DFT results

We ran r2SCAN+rVV10 on BaLa3S4 in P63/mmc and found that its Ba 5p orbital occupancy per atom is 6.0, its barycentre of the filled part of the Ba 5p band referenced to the Fermi energy is -14.31 eV, its La 5d orbital occupancy per atom is 2.1, its La 4f orbital occupancy per atom is 0.2, its barycentre of the filled part of the La 4f band referenced to the Fermi energy is -2.61 eV and its S 3p orbital occupancy per atom is 4.7.